## Cs2ZrO3 (space group Cmcm, #63)
DFT-r2SCAN results
energy of formation: -2.67 eV per atom

## HoNiHg (space group P-62m)
DFT-r2SCAN results
energy of formation: -0.45 eV per atom

## Lu3Pd (space group Pnma, #62)
DFT-r2SCAN results
energy of formation: -0.48 eV per atom

## Y15IrSi16 (space group Cmm2, #35)
DFT-r2SCAN results
energy of formation: -0.81 eV per atom

## Y15AlZr16O56 (space group R-3m)
DFT-r2SCAN results
energy of formation: -3.73 eV per atom

## Cu5V2O10 (space group P-1)
r2SCAN+U+rVV10 results
energy of formation: -1.41 eV per atom

## Al15Sn8TcO32 (space group P1)
DFT-r2SCAN results
energy of formation: -2.56 eV per atom

## Ce3Th4O14 (space group C2/m, #12)
DFT-HSE06 results
energy of formation: -3.78 eV per atom

## NaIrO3 (space group Cmcm, #63)
DFT-PBEsol results
energy of formation: -1.12 eV per atom

## ZrCu6Si2 (space group P4/mmm, #123)
DFT-r2SCAN results
energy of formation: -0.26 eV per atom

## La2Pd15Ag2 (space group R-3m)
DFT-r2SCAN results
energy of formation: -0.38 eV per atom

## Rb6Si10O23 (space group Amm2, #38)
r2SCAN+rVV10 results
energy of formation: -2.87 eV per atom

## Nb2Cu2Ga3 (space group Cmcm, #63)
DFT-r2SCAN results
energy of formation: -0.23 eV per atom

## YCu2O4 (space group C2/c, #15)
r2SCAN+U results
energy of formation: -1.93 eV per atom

## L10 CoPt (space group P4/mmm, #123)
DFT-r2SCAN results
energy of formation: -0.14 eV per atom

## PdS (space group R-3m, #166)
vdW-DF-cx results
energy of formation: -0.20 eV per atom
measured: PdS (tetragonal, P42/m): formation enthalpy = -0.399 eV/atom